Q: What does SevenNet-l3i5 (machine-learned potential) give for ordered PbS0.5Se0.5 [R-3m] (space group Cm before optimization)?
A: The formation energy is -0.55 eV per atom.

Task: estimate the rSCAN result for ordered InP0.875As0.125 [R3] (remark: doubtful: it includes the strain energy of another functional's geometry).
Answer: formation energy -0.23 eV per atom

Q: What does DFT (r2SCAN) give for PbSrHf2O6 [I-42m]?
A: The formation energy is -3.20 eV per atom.

Task: estimate the DFT (LDA) result for InSn3 [Fm-3m] (remark: doubtful: it includes the strain energy of another functional's geometry).
Answer: formation energy 0.03 eV per atom

Task: estimate the DFT-PBEsol result for ordered Si0.25Ge0.75S2 [C2].
Answer: formation energy -0.36 eV per atom

Q: What does DFT-PBEsol give for LiInO2 [I41/amd]?
A: The formation energy is -1.81 eV per atom.

Q: What does MACE-MPA-0 (machine-learned potential) give for LuScO3 [R3m]?
A: The formation energy is -3.71 eV per atom.

Q: What does DFT-PBEsol give for CoRhNiAl3 [P4mm]?
A: The formation energy is -0.78 eV per atom.

Q: What does PBE+U give for Eu2CdSe3 [Pnma]?
A: The formation energy is -1.72 eV per atom.

Q: What does MACE-MPA-0 (machine-learned potential) give for PbSi5C3Ge3 [P3m1]?
A: The formation energy is 0.16 eV per atom.

Q: What does r²SCAN+rVV10 give for SbB2N3 [Fmm2] (remark: doubtful: it includes the strain energy of another functional's geometry)?
A: The formation energy is -0.26 eV per atom.

Task: estimate the SevenNet-0 (machine-learned potential) result for Ti4TaCN4 [Imm2].
Answer: formation energy -1.51 eV per atom